vacant Ge site near the interface between a SiO$_{2}$ layer and the underlying Si$_{0.5}$Ge$_{0.5}$(001) held at the in-plane lattice constant of Si, in the Si$_{0.5}$Ge$_{0.5}$, 4.9 Å away from interface 1, site bonded to 2 germanium and 2 silicon atoms by HSE06 (remark: one site in one model; one charge is only metastable; this method missed its lab check) -> vertical charge transition level above the Si$_{0.5}$Ge$_{0.5}$ VBM (charge +1 → 0) -0.10 eV, relaxation energy after the vertical transition from charge +1 to 0 0.29 eV, total mass-weighted displacement, +1/0 7.6 amu^½ Å